Calculations on gaseous Cr(PF3)3 (name: tris(trifluorophosphine)chromium) with PBE0-D3(BJ)//ωB97X-D3(BJ) (remark: a ground state's spin is unsure) yield an E(singlet) − E(quintet) of 0.37 eV.

With HSE06 on r2SCAN+rVV10 geometries, we obtain for B3-type Ga₀.₇₅Sc₀.₂₅N with B at 2.08% cation-site occupancy (0 GPa, Ga₃₅Sc₁₂BN₄₈ quasirandom supercell, single configuration) (remark: not checked against measurements) a total energy difference with respect to the wurtzite phase of 53.5 meV per formula unit.

With HSE06 on r2SCAN+rVV10 geometries, we obtain for a free-standing (001) film of 5 cation layers cut from tetragonal (P42/nmc) HfO2 (indexed on a 3.6 × 3.6 × 5.2 Å cell, bare) (remark: not checked against measurements; it may have no barrier to the lower form; only metastable; the k-mesh can miss a band edge) an ionisation energy I (mean of top and bottom faces) of 8.41 eV, an electron affinity E_vac − E_C (avg. of both sides) of 3.05 eV and a theoretical energy gap (counting any surface states) of 5.36 eV.

Calculations on the loss of one Ir atom from Ir(NO) to give NO in the gas phase with B2GP-PLYP-D3(BJ)//ωB97X-D3(BJ) (remark: not checked against measurements; includes a large, rough spin-orbit shift) yield a bond cleavage energy at 0 K of 3.40 eV.

Calculations on Si–N bond cleavage in the silicon oxynitride cluster model Si(NHSiH₃)(OSiH₃)(OH)-NHSiH₃ by F⁻ in aqueous solution (3 additional explicit water molecules, 1 M etchant, associative mechanism) with LC-ωPBE-D3(BJ)/SMD//B3LYP-D4 (remark: this method missed its lab check; the change with temperature is unreliable; ωB97M-V's Si-N barriers are far below those from measured etch rates) yield a log10(k_Eyring/s⁻¹) per bond at 80 °C with 1 mol/L etchant of 0.1.

With PW6B95-D3(BJ)//ωB97X-D3(BJ), we obtain for the gas-phase reaction HCl + Si(NH2)(OSiH3)3 → NH3 + SiCl(OSiH3)3 (second reactant: a molecular model of an amino group on oxide; surface modeled: silicon oxynitride) (remark: not checked against measurements) a ΔH_rxn at 298 K of -31.2 kJ mol⁻¹.

With HSE06 on r2SCAN geometries, we obtain for an O atom (bonded to 4 Zn; 2.61 Å from the defect) at an O vacancy holding one H (charge +1; as H on metal; the missing O was bonded to 1 In, 1 Ga and 2 Zn; nearest metals Ga at 2.0 Å, Zn at 2.2 Å, Zn at 2.4 Å, In at 3.0 Å and Ga at 3.1 Å) in am-InGaZnO₄ (remark: such values missed their lab check; a learned potential made the glass; the sign means little, as η is near 1) a NQCC C_Q for ¹⁷O of 1.67 MHz.

Calculations on O absorbed interstitially just under the Si-terminated TaSi₂(101̄2) surface (weakest-bound O at 4.9 atoms/nm² (5/cell), most stable subsurface site at depth ≤ 2.15 Å, others still adsorbed) with rev-vdW-DF2 yield a maximal host-lattice displacement u_max produced jointly by all O atoms in the cell of 1.27 angstrom and a lattice distortion energy of the host per cell, induced by all O atoms together of 3.69 eV.

Calculations on the loss of one H atom from adsorbed CH₃CHCHC to the Co(0001) surface, leaving CH₃CCHC* and H* with optB88-vdW//rev-vdW-DF2 (remark: the same calculation in rev-vdW-DF2 missed its lab check) yield an intrinsic activation energy of the surface step, from the adsorbed reactant of 0.51 eV.

With LAK on r2SCAN geometries, we obtain for a Zn atom (bonded to 4 O; 3.67 Å from the defect) at interstitial H (charge -1; as H on metal; nearest metals Zn at 1.7 Å, In at 1.9 Å, Zn at 2.6 Å, Zn at 2.8 Å and Zn at 3.2 Å) in amorphous In-Zn-O with In:Zn = 1:3 (remark: such values missed their lab check; a learned potential made the glass; usually not the lowest form at this charge) a ⁶⁷Zn quadrupole coupling C_Q (eQV_zz/h) of -21.1 MHz.

With r2SCAN+rVV10, we obtain for rutile-phase TiO₂ containing 2 Gd in place of Ti and 1 vacant O site per 12 formula units (lowest-energy configuration found, relaxed to zero stress, space group P1, parent rutile axes with a ≤ b) (remark: not checked against measurements; the rutile cell is partly reconstructed; the rutile cell can't hold a distortion that may lower it; undoped rutile TiO2 comes out much too soft; includes local shifts around the defects) a mean Ti polar displacement ⟨u_a⟩ of 0.031 angstrom, a mean polar displacement Δ_Ti along b of 0.056 angstrom and a mean polar off-centring of titanium along the c axis of 0.011 angstrom.

Calculations on decomposition of adsorbed Al(CH₃)₂F to adsorbed Al(CH₃)F and adsorbed CH₃ on Al/Rh-terminated RhAl(110) with harmonic transition-state theory on optB88-vdW//rev-vdW-DF2 (remark: the same calculation in rev-vdW-DF2 missed its lab check on barriers) yield a base-10 logarithm of the forward reaction rate constant in s⁻¹ at 200 °C of 12.5, a base-10 logarithm of the forward reaction rate constant in s⁻¹ at 300 °C of 12.5, a base-10 logarithm of the forward reaction rate constant in s⁻¹ at 400 °C of 12.6, a 300 °C reverse rate constant per site at unit coverages, log10(k/s⁻¹) of 11.0 and a log₁₀ of the surface reaction probability per collision from the gas phase at 300 °C of 0.0.

Calculations on the gas-phase dissociative ionization e⁻ + C6H5F → Ph + F⁺ + 2 e⁻ (parent molecule: fluorobenzene) with CCSD(T)//ωB97X-D3(BJ) yield an E_th (thermochemical, 0 K) of 22.73 eV.

Calculations on an O atom (bonded to 3 In and 1 Zn; 2.74 Å from the defect) at interstitial H (charge -1; as a hydroxyl; nearest metals Ga at 2.4 Å, Zn at 2.6 Å, In at 2.7 Å, Ga at 2.8 Å and In at 2.9 Å) in In-Ga-Zn oxide (amorphous, 3:2:1 metal atomic ratio) with HSE06 on r2SCAN geometries (remark: such values missed their lab check; a learned potential made the glass; it may ionize in a larger cell; metals trap two of the electrons, and in HSE06 such forms are almost never as stable as charge +1) yield a NQCC C_Q for ¹⁷O of 1.44 MHz.

With HSE06 on r2SCAN geometries, we obtain for an In atom (bonded to 5 O; to 6 O without the defect; 3.94 Å from the defect) at an O vacancy holding one H (charge -1; as H on metal; the missing O was bonded to 1 In, 2 Ga and 1 Zn; nearest metals Zn at 1.8 Å, In at 2.2 Å, Ga at 2.4 Å, Ga at 3.1 Å and Zn at 3.4 Å) in In-Ga-Zn oxide (amorphous, 1:2:1 metal atomic ratio) (remark: such values missed their lab check, which had only other elements; a learned potential made the glass; it may ionize in a larger cell; metals trap two of the electrons, and in HSE06 such forms are almost never as stable as charge +1; the sign means little, as η is near 1) a C_Q(¹¹⁵In) of -254 MHz.

Calculations on the gas-phase reaction ZnMeF → ZnF + Me with r2SCAN-D4//PBE0-D3(BJ) (remark: the same calculation in ωB97M-V missed its lab check) yield a ΔH_diss(298 K) of the bond of 301.4 kJ mol⁻¹.